WO2F2 adsorbed on Si-terminated tetragonal WSi2(112) precovered with 4.8 O per nm², 1.24 nm² cell | rev-vdW-DF2 (remark: the surface itself rearranges) | shortest bond between an W atom of the adsorbate and an W atom of the surface: 2.56 Å | shortest W–Si bond length between adsorbate and surface: 2.64 Å | shortest F–Si bond length between adsorbate and surface: 1.71 Å | shortest O–Si bond length between adsorbate and surface: 1.69 Å | longest W-F bond length in the adsorbate: 2.32 Å | longest W-O bond length in the adsorbate: 1.86 Å